Calculated properties

r2SCAN meta-GGA predicts that orthorhombic TcCdO3 [Pnma, #62] has a net spin moment of 0.0 μ_B/atom.
r2SCAN+U fit to orders, mean field gives Ac4NiMn3O12 [R-3] a Curie temperature TC in the mean-field approximation (energy-mapping method) of 865 K.